| Formula | System | Functional | Remark | ¹⁷O NMR quadrupolar coupling parameter C_Q [MHz] |
|---|---|---|---|---|
| amorphous phase of InGaZnO4 (3 K/ps quench) | O atom (bonded to 2 In and 1 Ga; 2.82 Å from the defect) at an O vacancy holding one H (charge -1; as H on metal; the missing O was bonded to 1 Ga and 2 Zn; nearest metals Ga at 1.8 Å, Zn at 2.0 Å, Zn at 2.7 Å, Ga at 3.0 Å and Ga at 3.3 Å) | LAK on r2SCAN geometries | such values missed their lab check; a learned potential made the glass; metals trap two of the electrons, and in HSE06 such forms are almost never as stable as charge +1; includes a lasting rearrangement of the glass | 5.13 |